GGA-PBEsol gives Ti$_2$LaKO$_6$ (Amm2, #38) (+2% biaxial strain in the (001) plane) a lattice parameter a of 7.957 angstrom, a b lattice parameter of 5.605 angstrom, a c lattice constant of 5.427 angstrom, a D$_{calc}$ of 5.073 g/cm³, a mean nearest-neighbour distance of 2.084 angstrom and a minimum first-shell distance around O of 1.921 angstrom. GGA-PBEsol gives GeSi2P4 (P21/m) (-1.2% biaxial strain in the (100) plane) a lattice parameter a of 9.707 angstrom, a b lattice parameter of 3.671 angstrom, a c lattice constant of 9.708 angstrom, a D$_{calc}$ of 2.764 g/cm³, a mean nearest-neighbour distance of 2.260 angstrom and a minimum first-shell distance around P of 2.234 angstrom. GGA-PBE predicts that NiPtIr$_2$Si$_4$ (Pm, #6) (-1.2% uniaxial strain along [100]) has a lattice parameter a of 5.354 angstrom, a b lattice parameter of 3.516 angstrom, a c lattice constant of 6.021 angstrom, a D$_{calc}$ of 11.00 g/cm³, a mean nearest-neighbour distance of 2.393 angstrom and a minimum first-shell distance around Si of 2.362 angstrom. GGA-PBEsol predicts that SnTiO2S (Pmm2) (at 5 GPa) has a lattice parameter a of 3.801 angstrom, a b lattice parameter of 4.800 angstrom, a c lattice constant of 3.944 angstrom, a D$_{calc}$ of 5.322 g/cm³, a mean nearest-neighbour distance of 2.106 angstrom and an avg. NN distance at the S site (2 neighbors) of 2.405 angstrom. GGA-PBEsol gives Cr$_3$Na$_3$GeO$_8$ (P2/m, #10) a lattice parameter a of 5.013 angstrom, a b lattice parameter of 5.893 angstrom, a c lattice constant of 5.697 angstrom, a D$_{calc}$ of 4.414 g/cm³, a mean nearest-neighbour distance of 2.028 angstrom and a cell angle beta (conventional cell) of 108.0 degrees. GGA-PBEsol gives Ta3VC4 (P21/m) (-2% biaxial strain in the (001) plane) a lattice parameter a of 5.252 angstrom, a b lattice parameter of 3.036 angstrom, a c lattice constant of 10.39 angstrom, a D$_{calc}$ of 13.05 g/cm³, a mean nearest-neighbour distance of 2.146 angstrom and a minimum first-shell distance around C of 2.098 angstrom. r²SCAN gives SnTaCa$_2$O$_6$ (P4/mmm, #123) a lattice parameter a of 5.696 angstrom, a c lattice constant of 4.015 angstrom, a D$_{calc}$ of 6.065 g/cm³ and a mean nearest-neighbour distance of 2.174 angstrom. rev-vdW-DF2 gives WCrTe4 (P-6m2) a lattice parameter a of 3.580 angstrom, a c lattice constant of 13.80 angstrom, a D$_{calc}$ of 8.088 g/cm³, a mean nearest-neighbour distance of 2.712 angstrom, a minimum first-shell distance around W of 2.745 angstrom and a maximum distance from W to its first-shell neighbors of 2.745 angstrom. Experimentally, InNi2 (β, InNi2 type, P63/mmc) at ambient pressure has a = 4.179, c = 5.131 Å. GGA-PBE gives hexagonal InNi$_2$ (at 2 GPa) a lattice parameter a of 4.300 angstrom, a c lattice constant of 5.228 angstrom, a D$_{calc}$ of 9.213 g/cm³, a mean nearest-neighbour distance of 2.526 angstrom, a minimum first-shell distance around Ni of 2.482 angstrom and a maximum distance from Ni to its first-shell neighbors of 2.805 angstrom. GGA-PBE predicts that Hf2ZrTiO8 (Pmm2) has a lattice parameter a of 3.554 angstrom, a b lattice parameter of 3.557 angstrom, a c lattice constant of 10.48 angstrom, a D$_{calc}$ of 7.818 g/cm³ and a mean nearest-neighbour distance of 2.028 angstrom. GGA-PBEsol gives NiHfSi$_2$ (Pmn2$_1$, #31) (+1.5% biaxial strain in the (001) plane) a lattice parameter a of 3.888 angstrom, a b lattice parameter of 5.700 angstrom, a c lattice constant of 5.069 angstrom, a D$_{calc}$ of 8.673 g/cm³, a mean nearest-neighbour distance of 2.456 angstrom and a minimum first-shell distance around Ni of 2.381 angstrom. GGA-PBEsol gives Al$_5$As$_4$Sb (R3m, #160) a lattice parameter a of 4.085 angstrom, a c lattice constant of 50.10 angstrom, a D$_{calc}$ of 3.828 g/cm³, a mean nearest-neighbour distance of 2.477 angstrom, a minimum first-shell distance around As of 2.458 angstrom and a maximum distance from As to its first-shell neighbors of 2.486 angstrom. GGA-PBEsol predicts that BaCa2F6 (P-3m1) (-1.6% biaxial strain in the (0001) plane) has a lattice parameter a of 3.978 angstrom, a c lattice constant of 19.90 angstrom, a D$_{calc}$ of 4.037 g/cm³, a mean nearest-neighbour distance of 2.374 angstrom, a minimum first-shell distance around F of 2.299 angstrom and a maximum distance from F to its first-shell neighbors of 3.204 angstrom. GGA-PBEsol gives TiZrRu$_2$N$_4$ (Cmmm, #65) (at 2 GPa) a lattice parameter a of 6.131 angstrom, a b lattice parameter of 8.598 angstrom, a c lattice constant of 3.035 angstrom, a D$_{calc}$ of 8.246 g/cm³, a mean nearest-neighbour distance of 2.114 angstrom and an avg. NN distance at the Ru site (6 neighbors) of 2.156 angstrom. GGA-PBEsol gives Li$_2$AgNaH$_8$N$_4$ (C2, #5) a lattice parameter a of 7.739 angstrom, a b lattice parameter of 10.19 angstrom, a c lattice constant of 5.363 angstrom, a D$_{calc}$ of 2.258 g/cm³, a mean nearest-neighbour distance of 1.308 angstrom and a cell angle beta (conventional cell) of 133.4 degrees. PBE+D3(BJ) gives AlBN$_2$ (P$\bar{6}$m2, #187) a lattice parameter a of 2.868 angstrom, a c lattice constant of 27.46 angstrom, a D$_{calc}$ of 2.234 g/cm³ and a mean nearest-neighbour distance of 1.656 angstrom.